Computed values

According to DFT (PBEsol), an iron-for-chromium substitution (Fe(Cr)) in Cr1 Cu7 (Fm-3m) (1 out of 4) has a D(E) averaged from about 0.4 eV below to about 0.4 eV above EF of 0.471 states/eV per atom, a spin polarisation in the vicinity of the Fermi level of -23.03 %, a total magnetization of the cell of 14.54 μ_B and a highest spin moment of any atom of 3.233 μ_B. According to DFT (r2SCAN), a neutral O vacancy in Sc8C3O (R-3m) (48-atom cell, from the pure elements) has a defect formation enthalpy ΔHf of 7.02 eV. According to r2SCAN+rVV10, a two-dimensional structure of 4H(a)-TaSe2 (1L) has a heat of formation of -0.85 eV/atom. At the hybrid DFT (HSE06) level, the (110) Cu4 Pd1 Y5 surface (P4/mmm) (film 7.3 angstroms in thickness) shows a theoretical band gap of 0.00 eV. At the DFT (LDA) level, Br1 Te1 Y1 (Pmmn) shows a G_Hill of 10.36 GPa, a polycrystalline Young's modulus (Hill) of 27.83 GPa and a Poisson's ratio (Voigt–Reuss–Hill average) of 0.343. According to BEEF-vdW, Re4 Ta2 W1 (C2/m) has a D(E) averaged from about 0.4 eV below to about 0.4 eV above EF of 0.674 states/eV per atom. At the DFT (r2SCAN) level, a two-dimensional structure of ordered GaTe0.5Se0.5 (P6_3mc) (3 monolayers) (remark: doubtful) shows an electron affinity of 4.71 eV. According to DFT (PBEsol), a neutral vacant aluminum site (Va(Al)) (site 2 of 2) in Al2 N8 Sn3 Zn3 (P-4) (32 atoms per supercell, pure elements as reference) (remark: doubtful: the cell, or its vacuum, may be too small for this result) has a defect formation enthalpy ΔHf of 7.89 eV.